DFT results

formula & system & theory & remark & distance from N to the nearest host atom [angstrom] & CN(N) \\
\hline
added nitrogen atom in amorphous TiN & energetically preferred site, mean of the cells & DFT-r2SCAN & a most stable site has a host atom moved to another place, and a lower one may have been missed; a learned potential made the glass & 1.93 & 4.5 \\